Crystal  Space group  Functional  Result
orthorhombic IrPTe  #29  r2SCAN meta-GGA  DOS effective mass m_d* of the conduction band 0.65 m_0; effective DOS N_c (T = 300 K) 1.3e+19 per cm³; energy offset of the second conduction band from the first 0.67 eV; effective mass (holes) 0.54 m_0; density of states effective mass of holes 1.3 m_0; effective valence band density of states (300 K) 3.8e+19 per cm³
tetragonal CsK2CuO2  #139  r2SCAN meta-GGA  O 2p electron count per atom (filled states) 5.3; normalized first moment of the occupied O 2p projected density of states about the VBM -2.20 eV
triclinic C8H18BrNO2SZn  #2  HSE06 hybrid DFT  calculated bandgap energy 5.56 eV
tetragonal CeThS4  #123  HSE06 hybrid DFT  calculated smallest direct gap 1.81 eV; bandgap calculated with spin–orbit coupling (SOC) 1.56 eV; calculated spin-orbit-corrected direct band-gap energy 1.68 eV
orthorhombic BaSr2SnCl8  #47  r2SCAN+rVV10 shifted to the HSE06 gap  refractive index n (λ → ∞) 1.84; high-frequency dielectric constant ε_∞ 3.40; RI at 589 nm 1.89; birefringence in the long-wavelength limit 0.009; 589 nm birefringence 0.010; ν_d 27
triclinic SrFe2(P2O7)2  #2  r2SCAN+U  hole effective mass at 27 degrees from the crystallographic a direction 3.3 m_0; m_h at 31° to [001] 8.7 m_0; hole effective mass at 31° from the normal to the ac plane 25 m_0
Zr(H2PO4)(PO4)·2H2O  P21  r2SCAN+rVV10 shifted to the HSE06 gap  optical absorption edge at 1 μm⁻¹ (direct transitions only) 6.65 eV; calculated absorption onset energy minus bandgap 0.12 eV; optical absorption edge at 10 μm⁻¹ (direct transitions only) 6.78 eV; direct-transition absorption coefficient α(589 nm) 0.00 per μm; ideal solar cell efficiency η (thickness L = 0.5 μm, direct absorption) 0.0 %
orthorhombic VNi4Ru  #63  r2SCAN meta-GGA  Re(ε) at 633 nm -10; imaginary relative permittivity (2nk) at 633 nm 44